DFT results

* MoO<sub>2</sub>Cl<sub>2</sub>/fluorinated w-ZnO(10-10) (11.9 F nm⁻²), associative (non-dissociative) adsorption at 0.75 nm⁻²: r²SCAN+rVV10 (remark: partly dissociated, with a bond stretched by over 18%; the surface is metastable, as it has a lower form; at best metastable, as a reacted form is lower in r2SCAN+rVV10; a bond of the surface opens) shortest interfacial Cl-Zn bond, adsorbate Cl to substrate Zn 2.37 Å, shortest interfacial O-Zn bond, adsorbate O to substrate Zn 2.03 Å, shortest interfacial Mo-F bond, adsorbate Mo to substrate F 2.11 Å, shortest interfacial Mo-O bond, adsorbate Mo to substrate O 1.91 Å, largest Δd(Mo-Cl) on adsorption 0.601 Å, largest Δd(Mo-O) on adsorption 0.064 Å